Computed values

transition-state theory on optB88-vdW//r²SCAN+rVV10 gives HfI4 adsorbed on a full inhibitor layer of trimethoxy(propyl)silane (bound by Si(nPr)(OMe)3 + H* → SiC5H13O2* + CH4O; 2.8 per nm²) on non-crystalline SiO₂ with 4.1 surface OH groups per square nanometer (at a gas pressure of 10 Pa, in a 1.45 nm² simulation cell) (remark: not checked against measurements; one patch of a glass that a learned potential made; the slab has a lower form; with estimated vibrations) a log10 of the equilibrium fractional coverage by the intact molecule, ignoring reactions (250 °C) of -8.5.